DFT results

At the MACE-MPA-0 (machine-learned potential) level, CdCl2 [R-3m] (remark: doubtful: it includes the strain energy of another functional's geometry) shows an enthalpy of formation of -1.2 eV atom⁻¹. In the lab, CdCl2 (R-3m) shows a formation enthalpy of -391.5 kJ/mol (298 K).

According to PET-MAD-S 1.6 (machine-learned potential), an atomically thin sheet of tungsten vanadium sulfide WVS4 [C2/m] (1-layer slab) (remark: doubtful: it includes the strain energy of another functional's geometry) has an enthalpy of formation of -1.0 eV atom⁻¹.

At the DFT (PBE) level, In3S6Sb3SeTe2 [Cm] (remark: doubtful: it includes the strain energy of another functional's geometry) shows an enthalpy of formation of -0.3 eV atom⁻¹.

According to DFT (PBEsol), GaAl3As4 [Cc] has an enthalpy of formation of -0.4 eV atom⁻¹.